Cs2PbF2Cl2 (I4/mmm), (100) surface, 9.7 Å film by N12-SX (remark: doubtful: it includes the strain energy of another functional's geometry) → surface formation energy 0.17 J/m2
K4MnCl6 (#229) by DD-r2SCANH → calculated maximum gap around the Fermi energy 7.070 eV, calculated HOMO-LUMO gap 7.070 eV, largest local spin magnetic moment μ_spin 4.688 μB
SrRu2GeAs (#107), (100) face, 4.2 Å thick by MS-PBEl → DOS within ~0.2 eV of EF 1.014 states/eV per atom
Cs2RbTiF6 (#87), F-site S (S(F)) (6-fold site), 1/18 substitution by DFT (r2SCAN) (remark: doubtful: the run may have ended in a false, metastable or unconverged electronic or spin state) → energy of substitution 2.57 eV